DFT results

Formula; Space group; System; Method; Remark; Result
Bi4Sb2S2Te7; -; sheet; TM; doubtful; ionization energy 5.3 eV
Ca2Mg3Ir; P63/mmc; -; r2SCAN; -; density of states N(E) averaged over approximately EF ± 0.4 eV 0.555 states/eV per atom
TiV₂WN₂; Imm2, #44; -; HSE06; doubtful: it includes the strain energy of another functional's geometry; formation energy per atom -0.8 eV atom⁻¹
RuB; Immm, #71; -; PBEsol+DMFT; -; "max. long-lived d moment (PM state) 0.081 Bohr magnetons; largest unscreened (instantaneous) d-shell local moment 1.511 Bohr magnetons; effective mass enhancement 1.137"
NiAuSn₃; P2₁/c, #14; (001) slab, 8.4 Å thick film; r2SCAN; -; "mean NN distance 2.616 Å; separation of the film's two opposite outermost atomic planes 7.771 Å; separation of the closest pair of atoms 2.479 Å"
YFeGe₂; R3̄m, #166; -; PBEsol; not the ground state; compression modulus 103 GPa
Fe4ZnGa; C2/m; (100) surface, 7.0 Å film; PBEsol+DMFT; doubtful: the cells may differ in a second way, such as a distortion that only some of them made, so their differences needn't come from the stated change; "max. long-lived d moment (PM state) 1.294 Bohr magnetons; largest unscreened (instantaneous) d-shell local moment 2.130 Bohr magnetons"
Ti2CuAu3; P4mm; -; PBEsol+DMFT; -; "max. long-lived d moment (PM state) 0.414 Bohr magnetons; largest unscreened (instantaneous) d-shell local moment 1.691 Bohr magnetons; effective mass enhancement 1.436"